According to r²SCAN+U, Cr2O3 (P2_12_12_1) has a density of 5.37 g/cc and an energy above the lowest-energy combination of other phases of 168 meV per atom. As measured, Cr2O3 (R-3c) has a density of 5.21 g/cm³ (specific gravity). According to r²SCAN+U, CoGeF8 (P-1) (element: Li) has an average Li intercalation voltage of 6.90 V and a specific capacity Q at full Li insertion of 92 mAh/g. According to DFT-PBE, ErRuSn (P-62m) has a modulus of rigidity of 21.1 GPa and a Young's modulus (Y) of 59 GPa. At the DFT-HSE06 level, K2NaTlP2 (Ibam) shows a calculated energy gap of 1.4 eV.